Within HISS, Ti6InSn (No. 187) (lattice fixed to that of Ti6InGe) is found to have a mean density of states in a window of roughly ±0.2 eV centred on E_F of 0.459 states/eV per atom.
Within AM05, Sn3SiGe4 (No. 8) (+3% uniaxial deformation along [001], cell otherwise fixed) is found to have a mean density of states in a window of roughly ±0.2 eV centred on E_F of 0.111 states/eV per atom.
Within hybrid DFT (HSE06), Mn2FeZn (No. 123) (remark: doubtful: the cell isn't fully relaxed) is found to have a mean density of states in a window of roughly ±0.2 eV centred on E_F of 0.471 states/eV per atom, a DOS spin polarization near E_F of -45.30 % and a largest atomic spin magnetic moment of 3.978 μB.
Within DFT-PBEsol, NbIrP (No. 189) is found to have a mean density of states in a window of roughly ±0.2 eV centred on E_F of 0.688 states/eV per atom, a G_H of 105.7 GPa, a VRH Young's modulus of 279.7 GPa, a second-order elastic constant C11 of 415.6 GPa, a second-order elastic constant C12 of 200.9 GPa and a second-order elastic constant C13 of 207.7 GPa.
HfCu4Ga (F-43m) was studied in MS-B86bl, where its mean density of states in a window of roughly ±0.2 eV centred on E_F equals 0.550 states/eV per atom.
Within hybrid DFT (HSE06), Ge3C (No. 156) is found to have a mean density of states in a window of roughly ±0.2 eV centred on E_F of 0.116 states/eV per atom.
Sc2NiAg (No. 123) was studied in hybrid DFT (HSE06), where its mean density of states in a window of roughly ±0.2 eV centred on E_F equals 0.566 states/eV per atom and its mean magnitude of the group velocity on the Fermi surface equals 6.153 10⁵ m/s.
Within r2SCAN+SOC, Ir3Au (No. 166) (+2% equibiaxial strain in (0001)) is found to have a mean density of states in a window of roughly ±0.2 eV centred on E_F of 0.916 states/eV per atom and a mean magnitude of the group velocity on the Fermi surface of 4.765 10⁵ m/s.